Calculated properties

Ta2O5 (No. 65) by r2SCAN (remark: doubtful) => CBM effective mass 0.43 m0